DFT results

r2SCAN on r2SCAN+rVV10 geometries run on adsorbate-free Ru(0001), surface Ru atom (bonded to 9 Ru, and to C and Hf of the adsorbate; 0.1 Å above the adsorbate-free surface's top heavy atom; one of 2 alike) beside intact adsorbed Hf(MeCp)2Me(OMe), surface coverage 0.63 nm⁻² (remark: partly dissociated, with a bond stretched by over 18%; at best metastable, as a reacted form is lower) finished: Bader charge of Ru (ground state) = -0.15 e, Bader charge of Ru (with the core hole, counting its charge) = -0.41 e